{"compound": "TaNbW2Se8", "space_group": "P-6m2", "system": "-1% uniaxial strain along [11-20]", "method": "r2SCAN+D3(BJ)", "length of lattice vector c [Å]": 25.94, "mass density [g/cm^3]": 8.323, "average nearest-neighbor distance [Å]": 2.556, "minimum first-shell coordination distance d_min of Se [Å]": 2.540, "maximum first-shell bond length around selenium [Å]": 2.581, "average strain perpendicular to the loading direction [%]": 0.195}
{"compound": "GeSi", "space_group": "#44", "system": "biaxially strained by -0.5% in the (010) plane", "method": "PBEsol", "volume [Å^3/atom]": 21.1}